Simulation summary

- HfO2(-111) (monoclinic, hydroxylated, terminal OH 2.3/nm², bridging OH 2.3/nm²), reaction O-H* + Ru(EtCp)2 → O-Ru(EtCp)* + EtCpH (Ru(EtCp)2 = bis(ethylcyclopentadienyl)ruthenium), in-plane cell area 1.31 nm²: rev-vdW-DF2//r2SCAN+rVV10 (remark: not checked against measurements) reaction energy (from the separated reactants to the adsorbed products) 0.45 eV, reaction energy (from the separated reactants to the separated products) 1.96 eV, reaction energy (from the separated reactants to the separated products, with the surface annealed) 1.72 eV, desorption energy of the gaseous product 1.51 eV
- (101) surface of α-cristobalite SiO2 with an areal chlorine density of 4.9 nm⁻², MoOCl4 adsorbed, in-plane cell area 1.63 nm²: HSE06-D3(BJ)//r2SCAN+rVV10 (remark: not checked against measurements) molecular adsorption energy (negative if bound) -0.60 eV
- (2×1)-O/W(110) with 1/2 ML of O at 3-fold sites, tetrakis(dimethylamido)hafnium adsorbed on a full inhibitor layer of aniline (bound by aniline → C6H6N* + ½ H2; 3.5 per nm²), in-plane cell area 1.70 nm²: transition-state theory on optB88-vdW//r2SCAN+rVV10 (remark: not checked against measurements; with estimated vibrations) log10 of the rate constant of molecular desorption in s⁻¹ (150 °C) 10.8, log10 of the rate constant of molecular desorption in s⁻¹ (250 °C) 12.4
- pristine Cu(111), reaction Hf(NMe2)4 → C8H23HfN4* + H* (by C-H scission; Hf(NMe2)4 = tetrakis(dimethylamido)hafnium) at a full inhibitor layer of butanoic acid (bound by nPrCOOH → C4H7O2* + ½ H2; 6.1 per nm²), less one molecule per cell,, 1.48 nm² surface unit cell, gas-phase pressure of 10 Pa: transition-state theory on r2SCAN+rVV10 (remark: not checked against measurements; a product has no bond to the surface, and might desorb; an unconfirmed saddle; assumes that the H is carried off; the inhibitors move aside, over an unknown barrier; with estimated vibrations) log10 of the net rate per site in s⁻¹, ignoring competing reactions (150 °C) -25.9, log10 of the net rate per site in s⁻¹, ignoring competing reactions (250 °C) -22.0, log10 of the net rate per site in s⁻¹, ignoring competing reactions (350 °C) -19.3